Crystal & Space group & Case & Theory & Remark & Result \\
\hline
tetragonal ordered BeSn$_{0.5}$Ge$_{0.5}$P$_2$ & No. 82 & - & GGA-PBEsol & doubtful & ε$_∞$ (isotropic average) 11.13; long-wavelength refractive index n$_∞$ averaged over polarisation directions 3.336 \\
monoclinic CsRb$_2$InBr$_3$Cl & No. 6 & +1.6% biaxial strain in the (001) plane, other dimensions held & GGA-PBEsol & - & ε$_∞$ (isotropic average) 3.027; long-wavelength refractive index n$_∞$ averaged over polarisation directions 1.740 \\
tetragonal ordered CsNa$_{0.5}$Li$_{0.5}$Se & No. 115 & - & r2SCAN+D3(BJ) & - & ε$_∞$ (isotropic average) 3.866; long-wavelength refractive index n$_∞$ averaged over polarisation directions 1.966; signed birefringence (n$_ε$ − n$_ω$) -0.031 \\
monoclinic Rb$_2$AuInBr$_4$ & No. 10 & - & GGA-PBEsol & - & ε$_∞$ (isotropic average) 3.613; long-wavelength refractive index n$_∞$ averaged over polarisation directions 1.901; minimum optical phonon frequency ω$_{min}$ at the Γ point (imaginary modes negative) -26.47 1/cm \\
KVOBr3Cl & P1 & +0.75% biaxial strain in the (001) plane & r²SCAN & doubtful & ε$_∞$ (isotropic average) 3.976; long-wavelength refractive index n$_∞$ averaged over polarisation directions 1.994 \\
rhombohedral NaLuPo$_2$ & No. 166 & +0.8% uniaxial strain along [11-20] & GGA-PBEsol & doubtful & ε$_∞$ (isotropic average) 9.482; long-wavelength refractive index n$_∞$ averaged over polarisation directions 3.079 \\
tetragonal YTeBr & No. 129 & - & GGA-PBEsol & doubtful & ε$_∞$ (isotropic average) 10.72; orientation-averaged phonon thermal conductivity at room temperature 2.256 W/(m K); lattice contribution to the thermal conductivity normal to the c axis at room temperature 2.483 W/(m K); κ$_l$,avg (300 K, no isotope scattering) 2.268 W/(m K); long-wavelength refractive index n$_∞$ averaged over polarisation directions 3.273 \\
monoclinic BiSbSiO$_5$ & No. 8 & - & GGA-PBEsol & - & ε$_∞$ (isotropic average) 4.931; long-wavelength refractive index n$_∞$ averaged over polarisation directions 2.220 \\